compound  system  method  remark  shortest O–Hf distance between the molecule and the surface (O in the molecule, Hf in the surface) [Å]  Q$_{Bader}$(adsorbate) [e]
amorphous HfO2 with 6.7 OH per nm²  H2O adsorbed on a full inhibitor layer of trimethoxy(propyl)silane (bound by Si(nPr)(OMe)3 + H* → SiC5H13O2* + CH4O; 2.5 per nm²), 1.19 nm² cell  r²SCAN+rVV10  one patch of a glass that a learned potential made  2.42  0.02